Computed values

crystal & symmetry & system & functional & remark & result \\
\hline
CaV$_2$O$_5$ & Pmmn, orthorhombic & scandium on the vanadium site, 1 in 8 & DFT-PBEsol & doubtful: the moment doesn't fit the electron count, so bands are partly filled on this k-mesh & cell spin magnetic moment 0.847 Bohr magnetons; largest local spin magnetic moment μ$_{spin}$ 0.669 Bohr magnetons \\
Cd$_3$SeTe$_2$ & P$\bar{4}$m2, tetragonal & arsenic on the tellurium site (site 2 of 3), 1 in 8 & mBEEF & - & calculated largest spacing between adjacent energy levels near the Fermi level 0.871 eV; calculated E$_{LUMO}$ − E$_{HOMO}$ 0.000 eV \\
Ba$_2$NiP & R3m, rhombohedral & - & PET-OMat-S (machine-learned potential) & - & lowest optical phonon frequency at Γ (imaginary shown as negative) 56.07 cm⁻¹ \\
Cd$_2$Hg$_2$Se$_3$Te & P1, triclinic & neutral selenium vacancy (site 1 of 3), 32-atom cell & DFT-HSE06 & - & calculated largest spacing between adjacent energy levels near the Fermi level 1.070 eV; calculated E$_{LUMO}$ − E$_{HOMO}$ 1.070 eV \\
SrMg$_5$In$_2$ (010) & Immm, orthorhombic & 4.3 Å film & DFT-HSE06 & - & E$_{vac}$ − E$_F$ 3.1 eV \\
calcite-type ytterbium orthoborate & - & aluminum on the boron site, 1 in 8 & DFT-r2SCAN & - & substitution energy 0.0 eV \\
L21 MnCu$_2$Al & - & - & DFT-PBEsol & - & formation enthalpy -0.1 eV/atom \\
Ti$_2$InN & P6$_3$/mmc, hexagonal & cadmium on the indium site, 1 in 8 & PET-OMAD-S (machine-learned potential) & - & substitution energy 0.3 eV \\
β-gallium monoselenide & - & iron on the selenium site, 1 in 16 & PET-OMat-S+D3(BJ) (machine-learned potential) & - & substitution energy 3.7 eV \\
CaLaInSn & F-43m & neutral Sn interstitial, 32-atom cell & DFT-r2SCAN & - & largest displacement of a host atom 1.310 Å \\
YCo2Si2 & I4/mmm & (100) surface, 7.7 Å film & DFT (LDA) & doubtful: it includes the strain energy of another functional's geometry & surface energy σ 2.5 J/m2 \\
BaAg2Zn2 & Fmmm & - & MS1 & - & mean density of states in a window of roughly ±0.4 eV centred on E$_F$ 0.460 states/eV per atom \\
La2Zn5Al3 & P-4m2 & neutral Al vacancy (5-fold site), 30-atom cell & DFT-HSE06 & - & mean density of states in a window of roughly ±0.4 eV centred on E$_F$ 0.414 states/eV per atom \\
Ca$_6$Cu$_6$AsP$_3$Sb$_2$ & P$\bar{6}$, hexagonal & - & DFT-PBEsol & - & enthalpy of mixing ΔH$_{mix}$ from the P$\bar{6}$2m end members Ca$_3$Cu$_3$As$_2$Sb and Ca$_3$Cu$_3$P$_2$Sb 0.431 meV atom⁻¹ \\
CrPO5 & P4/n & - & DFT-r2SCAN & - & largest local spin magnetic moment μ$_{spin}$ 1.114 Bohr magnetons \\
LaIrPdAs$_2$ & P4/nmm, tetragonal & tin on the arsenic site (5-fold site), 1 in 16 & DFT-PBEsol & - & substitution energy 0.4 eV \\
Ca$_3$MnN$_3$ & Cmcm, orthorhombic & neutral nitrogen vacancy (6-fold site), 56-atom cell, from the pure elements & r2SCAN+rVV10 & doubtful & ΔE$_f$ 3.6 eV \\
TiSn$_3$S$_2$Se$_6$ & - & free-standing 2D crystal & HSEsol & - & ionization potential (IP) 6.5 eV \\
InAu$_2$Bi & Pmmn, orthorhombic & cadmium on the indium site, 1 in 8 & vdW-DF-C09 & - & mean density of states in a window of roughly ±0.4 eV centred on E$_F$ 0.378 states/eV per atom \\
In$_2$Ga$_2$AlAs$_5$ & I$\bar{4}$m2, tetragonal & lead on the indium site, 1 in 6 & r2SCAN+rVV10 & - & substitution energy 1.6 eV \\
CaCuPd$_3$Zn$_2$ & Fmm2, orthorhombic & - & PET-OMAD-S (machine-learned potential) & - & formation enthalpy -0.5 eV/atom \\
Mg$_{15}$Sc & P$\bar{6}$m2, hexagonal & neutral hydrogen interstitial defect, 48-atom cell & DFT-r2SCAN & - & mean density of states in a window of roughly ±0.4 eV centred on E$_F$ 0.447 states/eV per atom \\
Sc$_3$SnO & C2/m, monoclinic & - & DFT (LDA) & - & mean density of states in a window of roughly ±0.4 eV centred on E$_F$ 0.876 states/eV per atom \\
HfGeN2O & Cc & (010) surface, 6.2 Å film & SG4 & doubtful: the cells may differ in a second way, such as a distortion that only some of them made, so their differences needn't come from the stated change & ionization potential (IP) 5.5 eV \\
Ba2Mg3Pt2 & C2/m & (110) surface, 12.0 Å film & BEEF-vdW & - & E$_{vac}$ − E$_F$ 2.7 eV \\
Ga7Te10 & R32 & Al substituting for Te (site 1 of 5), 1 in 20 & DFT-r2SCAN & doubtful: it includes the strain energy of another functional's geometry & substitution energy 2.6 eV \\
Ba$_2$ThAg$_2$Se$_5$ (010) & C2/m, monoclinic & 4.3 Å film & DFT-r2SCAN & - & surface energy σ 0.5 J/m2 \\
ZrCuGa & Pnma, orthorhombic & - & MACE-MPA-0 (machine-learned potential) & - & formation enthalpy -0.5 eV/atom \\
Cs$_2$PtF$_6$ (caesium hexafluoroplatinate(IV)) & P$\bar{3}$m1, trigonal & (10$\bar{1}$0) facet, 10.7 Å film & DFT-PBEsol & - & conduction band minimum below the vacuum level 2.7 eV \\
Ag2Al & C2/m & - & DFT-r2SCAN & - & calculated energy gap 0.0 eV \\
AgCdInSe$_3$ & Cm, monoclinic & - & DFT-r2SCAN & - & calculated smallest direct gap 0.200 eV \\
Mg2AgGa8 & Cmmm & Sn substituting for Ga (site 3 of 3), 1 in 24 & DFT-r2SCAN & - & substitution energy 0.3 eV \\